## ZrW4O12 [I4/mmm], Ta substituting for W, 1 in 8
rSCAN results
DOS near EF (about ±0.4 eV): 0.258 states/eV per atom

## trigonal SrZnBiH (11-20) surface [P3m1, trigonal], thickness t = 6.7 Å
r2SCAN results
conduction band minimum below the vacuum level: 2.76 eV

## orthorhombic SrS2O [Aea2, orthorhombic]
PBEsol results
maximum zone-centre vibrational frequency of the computational cell: 646.5 cm⁻¹

## tetragonal Cs2ZnSnTe4 (100) surface [I-42m, tetragonal], thickness t = 9.0 Å
PBEsol results
surface energy γ: 0.18 J m⁻²

## monoclinic HfTiS4 (100) surface [P21, monoclinic], thickness t = 5.8 Å
HSE12 results
conduction band minimum below the vacuum level: 5.05 eV

## MnCl2Br2 [P-1]
GW (G₀W₀@r²SCAN) results
computed largest eigenvalue gap in the neighborhood of the Fermi level: 1.653 eV
computed energy of the lowest unoccupied state relative to the highest occupied state: 1.653 eV

## trigonal Ti6CO2 [P-31m, trigonal], substitutional B on the O site, 1 of 6 replaced
LAK results
remark: doubtful: it includes the strain energy of another functional's geometry
energy of substitution: 4.82 eV

## BaAuIn2Ge [I4mm], (100) surface, 4.7 Å film
optB88-vdW results
work function φ: 3.79 eV

## MgSc2Zn [P4mm], neutral Zn vacancy, 32-atom cell, from the pure elements
PBEsol results
formation energy E_f: 1.34 eV

## monoclinic AsS2 [P21, monoclinic]
r²SCAN+rVV10 results
E_form: -0.20 eV atom⁻¹

## monoclinic MgAgF4 (001) surface [P21/c, monoclinic], thickness t = 8.1 Å
PBEsol results
computed Eg: 0.00 eV

## monoclinic Ag2SnSbTe4 [P2/m, monoclinic]
PBEsol results
DOS near EF (about ±0.4 eV): 0.327 states/eV per atom

## rhombohedral NaCrSe2 (11-20) surface [R3m, rhombohedral], thickness t = 5.6 Å
r²SCAN+rVV10 results
magnetic moment per atom: 0.75 μ_B/atom

## hexagonal Hf3Ta2Ge3 [P63/mcm, hexagonal], substitutional Pb on the Ge site, 1 of 12 replaced
PET-MAD-S 1.6 (machine-learned potential) results
energy of substitution: 2.19 eV

## monoclinic CdZn3S2Te2 [Pm, monoclinic], neutral S monovacancy (next to 2 Cd and 2 Zn), pure-element reservoirs, 32-atom supercell
PBEsol results
formation energy E_f: 2.73 eV

## trigonal HfSnS2Se2 [P-3m1, trigonal], substitutional Bi on the Sn site, 1 of 4 replaced
r²SCAN50 results
remark: doubtful: the moment doesn't fit the electron count, so bands are partly filled on this k-mesh
computed largest eigenvalue gap in the neighborhood of the Fermi level: 0.608 eV
computed energy of the lowest unoccupied state relative to the highest occupied state: 0.000 eV
total spin moment per cell: 0.500 μB
highest spin magnetic moment among all atomic sites: 0.090 μB